First-principles data

We ran r2SCAN+rVV10 on an α-TeO₂(112) slab (No. 92) and found that its surface energy is 0.71 J m-2.